First-principles data

Calculations on TiFe₂Al₅ (space group I4/mmm, #139) with DFT (PBEsol) (remark: doubtful: it relaxed to a cell whose proportions differ from the given one's by over 8%) yield a net spin moment of 0.18 Bohr magnetons per atom. With TPSS, we obtain for a (100)-oriented Cd₂SeTe surface (space group Pmn2₁, #31) (8.9 Å film) (remark: doubtful: it includes the strain energy of another functional's geometry) a surface energy of 0.20 J/m². Calculations on a neutral S interstitial in Pt5S3Se6Te (space group P3m1) (45-atom cell) with r²SCAN+D3(BJ) yield a greatest distance moved by any host atom of 0.716 Å. With SevenNet-l3i5 (machine-learned potential), we obtain for Mn incorporated on the Mo sublattice (MnMo) (next to 4 Mo and 4 Nb) in TaNb₂Mo₃ (space group Cmmm, #65) (1 in 12) a substitution energy of 0.71 eV. Calculations on InAlCl₆ (space group C2, #5) with HSE06+D3 yield an a-axis lattice constant of 6.229 Å, a cell length b of 10.78 Å, a unit-cell edge length c of 6.400 Å, a density ρ of 2.892 g/cm³, an average nearest-neighbor distance ⟨dNN⟩ of 2.354 Å and a cell angle beta (conventional cell) of 108.7 deg. Calculations on SrTaIr (space group P4/nmm, #129) with MVS yield a D(E) averaged from about 0.2 eV below to about 0.2 eV above EF of 0.630 states/eV per atom. With MACE-MPA-0 (machine-learned potential), we obtain for Hf₄CN (space group Cmmm, #65) (remark: without LO-TO splitting) an ω_max(Γ) of 483 1/cm. With DFT (PBEsol), we obtain for Lu incorporated on the Sr sublattice (LuSr) (3-fold site) in Sr₂ZnAsBi (space group P-1, #2) (1 in 12) a substitution energy of 0.70 eV. Calculations on a film, in (001) orientation, of Y₅AuTe₄ (about 9 Å thick (on the ordered crystal's own axes), with Gd for the outermost Y) with HSE06 hybrid DFT yield a computed E_gap of 0.00 eV. Calculations on Cd incorporated on the In sublattice (CdIn) (site 2 of 2) in Zr₃In (space group P6₃/mmc, #194) (1 in 8) with r2SCAN meta-GGA yield a D(E) averaged from about 0.4 eV below to about 0.4 eV above EF of 0.926 states/eV per atom. Calculations on Ru incorporated on the Ir sublattice (RuIr) in MgNbIrNi (space group F-43m, #216) (1 in 8) with MS-B86bl (remark: doubtful: it includes the strain energy of another functional's geometry) yield a substitution energy of 0.63 eV. Calculations on the neutral As vacancy (VAs) in InAl₃As₂Sb₂ (space group Cmm2, #35) (32-atom cell, from the pure elements) with r²SCAN+D3(BJ) yield an energy of formation of 3.67 eV.